r2SCAN+rVV10 on rescaled rev-vdW-DF2 geometries run on H out-diffusion at Al-terminated NiAl(100), 1.5 hydrogen atoms per square nanometer, reaching the best surface site from the best buried site no deeper than 2.15 Å (remark: not checked against measurements) finished: overall barrier height excluding zero-point energy = 0.12 eV
RPBE//rev-vdW-DF2 run on the reaction SiH2I2* → SiHI2* + H* on Si-terminated NiSi2(111) precovered with 1.7 PF3 per nm², 1.15 nm² cell (remark: an adsorbed state may be short-lived; the reactant is unbound in this method, so this means little) finished: barrier height from the adsorbed reactant to the transition state = 0.70 eV
r2SCAN+rVV10 run on bare Cu(111), reaction Si2H6 → SiH3* + SiH3* (dissociative adsorption), 0.88 nm² cell (remark: not checked against measurements) finished: adsorption energy before reaction (negative if bound) = -1.50 eV, energy of reaction, from isolated reactants to product = -1.45 eV, reaction energy ΔE, separated reactants → product, at the most favorable site found = -1.70 eV
DFT-PBEsol run on O at the Σ9 (114)[1-10] symmetric tilt grain boundary in bcc W, 1.17 solute atoms per nm² (remark: the same calculation in r2SCAN missed its lab check) finished: min. E_seg, E(most stable segregation site) − E(most stable site in bulk W) = -2.97 eV
r2SCAN+rVV10 run on bare (010) surface of NiSi (space group Pnma, b < a and b < c), C atom (bonded to H, C and Co, and to Si of the surface) of intact adsorbed dicobalt hexacarbonyl tert-butylacetylene, at a coverage of 0.44/nm² (remark: the thin slab distorts; the surface is metastable, as it has a lower form; partly dissociated, with a bond stretched by over 18%; a bond of the surface opens) finished: d(C–H) = 1.10 Å, d(C–C) = 1.39 Å, d(C–Co) = 2.13 Å, bond length between adsorbate C and surface Si = 1.84 Å, vertical offset Δz from the highest non-H atom of the pre-adsorption surface = 1.7 Å
harmonic transition-state theory on RPBE//rev-vdW-DF2 run on reaction Co(iPr-dad)2* → Co(iPr-dad)* + iPr-dad* on Si-terminated CoSi2(111) precovered with 6.1 H per nm², 1.49 nm² cell, iPr-dad: 1,4-diisopropyl-1,4-diazabutadiene (remark: a structure isn't fully relaxed; any barrier to entering the layer is left out; may be too fast, as any rise to the separated fragments isn't counted) finished: log10(reaction probability per collision from the gas) at 300 °C, site blocking by the layer ignored = -29.5
BEEF-vdW on rev-vdW-DF2 geometries run on clean Co(0001), ordered monolayer of the carboxylic acid C13H23F3O2 (R-COOH → RCOO* + ½ H2, R = 12,12,12-trifluorododecyl), packing density 4.76 molecules/nm², 1 per supercell (remark: not checked against measurements) finished: per-molecule reaction energy ΔE_r (from the uncoated surface and gaseous reactant, ΔE_r < 0 favorable) = -1.47 eV, surface work function prior to functionalisation = 5.14 eV
r2SCAN on r2SCAN+rVV10 geometries run on a-Y2Si2O7, one N2 molecule, lowest-energy site in one cell, centered 2.23 Å from the nearest atom of the pristine glass, shortest contact N–O 2.57 Å (remark: not checked against measurements; a learned potential made the glass; bonds of the glass change) finished: gas insertion energy E_ins (w.r.t. the free gas, negative for binding) = 0.61 eV
DFT-r2SCAN run on Ti2AlC (P63/mmc), interstitial W (remark: not checked against measurements; a lower, disordered structure isn't counted; it pushes an atom of Ti off its site) finished: solution energy of W relative to bulk W = 2.71 eV
binary-encounter-Bethe (BEB) theory on G0W0 levels//ωB97X-D3(BJ) run on gaseous SiMeBr, name: bromo(methyl)silicon (remark: not checked against measurements) finished: electron-impact total ionization cross section (TICS) at 70 eV = 11.3 Å², electron-impact total ionization cross section (TICS) at 100 eV = 10.5 Å², electron-impact total ionization cross section (TICS) at 200 eV = 7.80 Å², electron-impact total ionization cross section (TICS) at 500 eV = 4.34 Å², electron-impact total ionization cross section (TICS) at 1000 eV = 2.57 Å²
DD-PBE0 on HSE06 geometries run on AlN (aluminium nitride), C_N–C_N complex, charge +1, spin 1/2, about Cs symmetry, nucleus: Al with 3 N at 1.87 to 1.90 Å and 1 C at 2.04 Å, 2.04 Å from the atom with the most spin, mean of 2 alike (remark: this charge is never the stable one; the isotropic part lacks core polarization) finished: isotropic ²⁷Al HFCC = 67.9 MHz, ²⁷Al anisotropic hyperfine constant b (A∥ = a + 2b) = 10.1 MHz
r2SCAN+rVV10 run on GaP(110) surface without adsorbates, reaction Mg (adatom) + Ga (top layer) → Mg (top layer) + Ga (adatom) (incorporation of an adatom), periodic surface cell, 1.25 nm² (remark: not checked against measurements) finished: energy of incorporation, negative when favorable = -0.37 eV